At the DFT-LDA level, a Sc3Ga2N5(100) slab (space group C2/m) (13.9 Å thick) shows an ionization potential of 5.03 eV.
At the r2SCAN meta-GGA level, a neutral Ti antisite on the Al site (Ti_{Al}) (next to 8 Al and 4 Ti) in Ti4Nb3Al9 (space group P4/mmm) (32-atom host supercell) shows a mean outward shift of the defect site's first shell of neighbours of 0.023 Å and a largest shift of a host atom of 0.104 Å.
According to DFT (PBE), the (11-20) surface of WC-type NbN (space group P-6m2) (7.3 Å film) has a density of states within about 0.2 eV of the Fermi level of 0.547 states/eV per atom.
According to PBE+D4, a S-phase MgCuAl2(010) slab (9.2 Å thick) (remark: doubtful) has a density of states within about 0.2 eV of the Fermi level of 0.407 states/eV per atom.
At the DFT-LDA level, a BSbO4(100) slab (space group I-4) (12.0 Å thick) shows a theoretical band gap of 2.25 eV.
At the GFN1-xTB (tight binding) level, SnGe2Si5 (space group Pm) shows a bulk modulus of 78 GPa.
According to r2SCAN meta-GGA, a neutral vacant S site (Va_{S}) (site 4 of 6) in TaWMoS6 (space group Cm) (vs. pure elements, 27 atoms/cell) (remark: doubtful: it includes the strain energy of another functional's geometry) has a formation energy of 3.06 eV.
At the MACE-MPA-0 (machine-learned potential) level, the (11-20) surface of NbWC (space group P3m1) (7.7 Å film) shows a surface energy of 2.75 J/m².
At the PBE+D3(BJ) level, an ultrathin sheet of GaSbSe2Te (space group R3m) (1-layer slab) (remark: doubtful) shows an ionization potential of 5.26 eV.
According to DFT (PBE), CeFeSi (space group P4/nmm) has a net magnetic moment of 0.09 μB per atom.
At the DFT-LDA level, the (100) surface of PdPt (space group P4/nmm) (5.5 Å film) shows a mean distance to the nearest neighbour of 2.644 Å, a distance between the film's outermost nuclei of 3.978 Å and a shortest distance between two atoms of 2.629 Å.
According to AM05, Ga3Al3P5As (space group P3m1) has a theoretical widest gap near the Fermi level of 1.229 eV and a theoretical gap between filled and empty levels of 1.229 eV.
Experiment gives AlN (P63mc) an ionisation energy of 9.5 eV (air-exposed epitaxial film, unchanged after sputter and anneal, synchrotron ARUPS). At the HSE06+D3(BJ) level, an AlN(10-10) slab (13.5 Å thick) shows an ionization potential of 6.50 eV.
At the r2SCAN meta-GGA level, a Pb5S4Se(11-20) slab (space group R-3m) (8.4 Å thick) shows an ionization potential of 4.78 eV.
At the PET-OMat-S (machine-learned potential) level, a Hf2ZrC3(001) slab (space group Immm) (4.9 Å thick) shows a surface energy of 3.51 J/m².
At the DFT (PBE) level, a Br-for-S substitution (Br_{S}) in MgCd2SSe2 (space group Imm2) ((001) biaxial strain ε∥ = -1.2% (ordered-cell indexing), 1 of 5 sublattice sites) shows a theoretical widest gap near the Fermi level of 0.983 eV and a theoretical gap between filled and empty levels of 0.000 eV.